Calculated properties

formula; symmetry; case; method; remark; result
cadmium oxide; Fm-3m, cubic; (001) biaxial strain, ε = -0.8%; WC; -; "density of electronic states g(E) within roughly 0.2 eV on either side of the Fermi level 0.203 states/eV per atom; ⟨vF⟩ 2.256 10⁵ m/s"
CaLa₂Ru; R-3m, rhombohedral; -; HSE06; -; "density of electronic states g(E) within roughly 0.2 eV on either side of the Fermi level 0.569 states/eV per atom; ⟨vF⟩ 2.934 10⁵ m/s; VRH shear modulus G 11.45 GPa; Young's modulus E in the Hill approximation 29.74 GPa; elastic modulus C11 54.28 GPa; elastic modulus C12 18.58 GPa"
WPt₂Cu; Pmmm, orthorhombic; -; EV93; -; "density of electronic states g(E) within roughly 0.2 eV on either side of the Fermi level 0.670 states/eV per atom; ⟨vF⟩ 4.636 10⁵ m/s"
Pd₃In; Pm-3m, cubic; uniaxial ε_[110] = +1.6%, ε⊥ = 0; LDA; -; "density of electronic states g(E) within roughly 0.2 eV on either side of the Fermi level 0.863 states/eV per atom; ⟨vF⟩ 3.363 10⁵ m/s"
L12 ZrRh₃; Pm-3m, cubic; (111) biaxial strain, ε = +2.4%; HSE03; -; "density of electronic states g(E) within roughly 0.2 eV on either side of the Fermi level 0.642 states/eV per atom; ⟨vF⟩ 5.631 10⁵ m/s; ΔE vs. the undeformed cell 24.17 meV/atom; average in-plane stress (σxx + σyy)/2 (tensile > 0) 10.21 GPa"
Zr₅Ag; P4/mmm, tetragonal; -; WC; -; density of electronic states g(E) within roughly 0.2 eV on either side of the Fermi level 1.127 states/eV per atom
A15 Mo₃Ir; -; at 5 gigapascals; r²SCAN; -; density of electronic states g(E) within roughly 0.2 eV on either side of the Fermi level 1.016 states/eV per atom
β-MoB2; R-3m; -; r²SCAN; -; density of electronic states g(E) within roughly 0.2 eV on either side of the Fermi level 0.299 states/eV per atom
V₂Pt₃; I4/mmm, tetragonal; -; PBEsol; -; "density of electronic states g(E) within roughly 0.2 eV on either side of the Fermi level 0.692 states/eV per atom; VRH shear modulus G 135.3 GPa; Young's modulus E in the Hill approximation 347.4 GPa; elastic modulus C11 545.0 GPa; elastic modulus C12 97.92 GPa; elastic modulus C13 171.7 GPa"
ScNbSn; P4/nmm, tetragonal; cell parameters taken from ScNbGe; r²SCAN; -; "density of electronic states g(E) within roughly 0.2 eV on either side of the Fermi level 0.883 states/eV per atom; unscreened plasma energy averaged over polarisation directions 3.965 eV; Drude ħω_p (ab-plane component) 4.253 eV; bare c-axis plasma frequency ωp,c 3.316 eV; product of resistivity and electron mean free path, averaged over directions 11.20 10⁻¹⁶ Ω m²; ρ0λ within the basal plane 10.38 10⁻¹⁶ Ω m²"
MgRuIrSn; F-43m, cubic; -; LDA; -; "density of electronic states g(E) within roughly 0.2 eV on either side of the Fermi level 0.368 states/eV per atom; ⟨vF⟩ 6.927 10⁵ m/s"
CaAuZn₂Sn; I4mm, tetragonal; -; MGGAC; -; density of electronic states g(E) within roughly 0.2 eV on either side of the Fermi level 0.392 states/eV per atom
Au2AgIn; C2/m; -; vdW-DF-C09; -; "density of electronic states g(E) within roughly 0.2 eV on either side of the Fermi level 0.306 states/eV per atom; ⟨vF⟩ 11.51 10⁵ m/s; unscreened plasma energy averaged over polarisation directions 8.523 eV; product of resistivity and electron mean free path, averaged over directions 8.765 10⁻¹⁶ Ω m²"
SrCaIr₂Si₂; P4mm, tetragonal; -; r²SCAN; -; "density of electronic states g(E) within roughly 0.2 eV on either side of the Fermi level 0.482 states/eV per atom; unscreened plasma energy averaged over polarisation directions 3.697 eV; Drude ħω_p (ab-plane component) 3.341 eV; bare c-axis plasma frequency ωp,c 4.323 eV; product of resistivity and electron mean free path, averaged over directions 18.29 10⁻¹⁶ Ω m²; ρ0λ within the basal plane 21.74 10⁻¹⁶ Ω m²"
MoRu₃Al₂; Cmmm, orthorhombic; -; LDA; -; density of electronic states g(E) within roughly 0.2 eV on either side of the Fermi level 0.368 states/eV per atom
GeNb3C3Sn; Pmm2; +0.5% biaxial strain in the (001) plane; r2SCAN+SOC; -; density of electronic states g(E) within roughly 0.2 eV on either side of the Fermi level 0.466 states/eV per atom
RhPt₂Al₂; P-3m1, trigonal; -; AM05; -; density of electronic states g(E) within roughly 0.2 eV on either side of the Fermi level 0.217 states/eV per atom
BaAgIn₂; R3m, rhombohedral; -; optB88-vdW; -; "density of electronic states g(E) within roughly 0.2 eV on either side of the Fermi level 0.519 states/eV per atom; ⟨vF⟩ 5.574 10⁵ m/s"
Ga₂Sb₂SeSTe₄; P2/m, monoclinic; -; rVV10; doubtful; density of electronic states g(E) within roughly 0.2 eV on either side of the Fermi level 0.450 states/eV per atom
TiPdNiGa; F-43m; on the lattice of TiPdNiAl; BLYP; -; "density of electronic states g(E) within roughly 0.2 eV on either side of the Fermi level 0.847 states/eV per atom; ⟨vF⟩ 2.851 10⁵ m/s; largest single-site spin moment (m_max) 0.000 μ_B"
Nb₈Tl; Fmmm, orthorhombic; -; rev-vdW-DF2; -; density of electronic states g(E) within roughly 0.2 eV on either side of the Fermi level 0.947 states/eV per atom
discandium carbide; P-3m1, trigonal; (0001) biaxial strain, ε = -1%; r2SCAN+D3(BJ)-ATM; -; "density of electronic states g(E) within roughly 0.2 eV on either side of the Fermi level 0.730 states/eV per atom; ⟨vF⟩ 2.229 10⁵ m/s; ΔE vs. the undeformed cell 2.951 meV/atom; average in-plane stress (σxx + σyy)/2 (tensile > 0) -2.693 GPa"
RhAu2Zn4; I4/mmm; -; LAK; -; density of electronic states g(E) within roughly 0.2 eV on either side of the Fermi level 0.281 states/eV per atom
tantalum monoboride; Cmcm, orthorhombic; (001) biaxial strain, ε = -0.8%; TM; -; "density of electronic states g(E) within roughly 0.2 eV on either side of the Fermi level 0.203 states/eV per atom; ⟨vF⟩ 6.648 10⁵ m/s; ΔE vs. the undeformed cell 2.887 meV/atom; average in-plane stress (σxx + σyy)/2 (tensile > 0) -5.291 GPa"